DFT results

| compound | symmetry | functional | volume per atom [Å3/atom] |
|---|---|---|---|
| LaNiBe₃ | I4mm | GGA-PBE | 15 |